When the reaction Co* + 2 HCl(g) + CO(g) → Co vacancy holding 2 H + CoCl2(CO)(g) at a top Co atom (originally bonded to 5 O) on clean CoO(100) (cell area 1.42 nm²) is calculated with rev-vdW-DF2//r2SCAN+rVV10 (remark: not checked against measurements; a structure isn't fully relaxed; another spin state is close in energy; its electronic state is in doubt), the overall reaction energy per atom removed is -1.74 eV.
When the reaction Sc* + 3 F* + 2 HI(g) → Sc vacancy + ScFI2(g) + 2 HF(g) at a top Sc atom (originally bonded to 5 F) on ScF₃(100) at its fivefold site (cell area 1.62 nm²) is calculated with HSE06-D3(BJ)//r2SCAN+rVV10 (remark: r2SCAN+rVV10 missed its lab check on which materials etch; includes a rearrangement of the surface; the vacancy's form may be peculiar to r2SCAN+rVV10), the overall reaction energy per atom removed is 6.04 eV.
We ran ωB97M-V//r2SCAN+rVV10 on the etch reaction LaCl3(s) + 2 HI(g) → LaClI2(g) + 2 HCl(g) of bulk LaCl3 (P63/m) (remark: only r2SCAN+rVV10 has a lab check's verdict) and found that its overall reaction energy per atom removed is 3.87 eV.
When the reaction Al* + 3 F* + 2 HNMe2(g) → Al vacancy + AlF(NMe2)2(g) + 2 HF(g) at a top Al atom (originally bonded to 6 F) on α-AlF3(01-12) at its sixfold site (1.92 nm² cell) is calculated with ωB97M-V//r2SCAN+rVV10 (remark: r2SCAN+rVV10 missed its lab check on which materials etch), the overall reaction energy per atom removed is 7.48 eV.
We ran rev-vdW-DF2//r2SCAN+rVV10 on the etch reaction 1/2 Y2O3(s) + 3 HCl(g) + 2 NH3(g) → YCl3(NH3)2(g) + 1.5 H2O(g) of bulk Y₂O₃ crystal (Ia-3) (remark: only r2SCAN+rVV10 has a lab check's verdict) and found that its overall reaction energy per atom removed is -1.43 eV.
We ran r2SCAN+rVV10 on the reaction Hf* + 4 F* + 2 Sn(acac)2(g) → Hf vacancy + HfF2(acac)2(g) + 2 SnF(acac)(g) at a top Hf atom (originally bonded to 6 F) on (1̄11) HfF₄ (cell area 1.78 nm²) (remark: this method missed its lab check on which materials etch) and found that its overall reaction energy per atom removed is 1.93 eV.
When the etch reaction SnF4(s) + 3 HBr(g) → SnFBr3(g) + 3 HF(g) of bulk SnF₄ crystal (I4/mmm) is calculated with rev-vdW-DF2//r2SCAN+rVV10 (remark: only r2SCAN+rVV10 has a lab check's verdict), the overall reaction energy per atom removed is -0.22 eV.
When the etch reaction MgF2(s) + 2 H2O(g) → Mg(OH)2(g) + 2 HF(g) of bulk MgF₂ crystal (P42/mnm) is calculated with ωB97M-V//r2SCAN+rVV10 (remark: only r2SCAN+rVV10 has a lab check's verdict), the overall reaction energy per atom removed is 5.50 eV.